In2AuSrGe (I4mm, #107) (uniaxial [110] strain of -0.5%) was studied in PBEsol (remark: without LO-TO splitting), where its highest optical phonon frequency at Γ equals 205 1/cm.

Sr2CaAu3Si6 (C2/m) (on the lattice of Sr2CaPd3Si6) was studied in PBEsol (remark: without LO-TO splitting), where its highest optical phonon frequency at Γ equals 329 1/cm.

Ga3Mg6Si2Ge (C2, #5) (ε_biax = -2.4% in the (001) plane, all other strains zero) was studied in PET-OMAD-S (machine-learned potential) (remark: without LO-TO splitting), where its highest optical phonon frequency at Γ equals 350 1/cm.

Cd5SSeTe3 (R3m) (+0.8% uniaxial strain along [0001]) was studied in Stillinger-Weber (force field) (remark: without LO-TO splitting), where its highest optical phonon frequency at Γ equals 337 1/cm.